An N atom (in a molecule with no bond to the surface; bonded to H, N and C; donating an H bond to O) of intact adsorbed benzotriazole on SiO₂(101) (α-cristobalite, single SiOH: 4.9 nm⁻²) (adsorbate coverage of 0.61 per nm²) was studied in r2SCAN ΔSCF on r2SCAN+rVV10 geometries (remark: not checked against measurements), where its core-level N 1s binding-energy shift (relative to N bonded to H, C and N in gaseous benzotriazole) equals -0.19 eV, its initial-state part of the N 1s shift (relative to N bonded to H, C and N in gaseous benzotriazole) equals 0.58 eV and its final-state (screening) part of the N 1s shift (relative to N bonded to H, C and N in gaseous benzotriazole) equals -0.77 eV.